Calculated properties

Task: estimate the hybrid DFT (HSE06) result for YInO2S (P4mm, no. 99).
Answer: calculated smallest direct gap 3.287 eV

Task: estimate the DFT (PBEsol) result for In3Ga2AlN6 (Pmm2, no. 25).
Answer: lowest optical phonon at the zone centre (negative if imaginary) 76.63 cm⁻¹, mean lattice thermal conductivity at 300 K 61.02 W/(m K) and mean lattice thermal conductivity at 300 K with a single isotope of each element 63.18 W/(m K)

Q: What does OFR2 give for MoZn2Al (P4/mmm) (+1.5% shear strain between [100] and [001])?
A: The density of states within about 0.2 eV of the Fermi level is 0.613 states/eV per atom, the mean Fermi velocity is 3.476 10⁵ m/s, the energy relative to the unstrained cell is 1.076 meV/atom and the shear stress is 1.587 GPa.

Q: What does PET-OMat-S (machine-learned potential) give for Nb2WZn (P4/mmm, no. 123)?
A: The formation energy is 0.00 eV/atom.